{"compound": "Ba2STe", "space_group": "P4/mmm", "method": "PET-OMAD-S+D3(BJ) (machine-learned potential)", "lowest zone-center optical phonon frequency (negative if imaginary) [cm^-1]": 40.23}
{"compound": "CuAgZnSiSTe3", "space_group": "P1", "method": "HSE", "cell volume per atom [A^3/atom]": 26}